Simulation summary

[TASK] an O vacancy with added N near the interface of amorphous SiO2 on monolayer MoS2, 1.8 Å into the amorphous SiO2 from interface 1 (remark: one site in one model; the same calculation in HSE06 missed its lab check): 0/-1 transition energy above the valence-band top of single-layer MoS2 = 0.79 eV